Simulation summary

Task: estimate the PBEsol result for hexagonal TiSiC2 (P6_3mc, No. 186).
Answer: volume 11.6 Å³ per atom

Q: What does PBEsol give for tetragonal sodium gallium telluride NaGaTe2 (I4/mcm, No. 140)?
A: The volume is 27.6 Å³ per atom.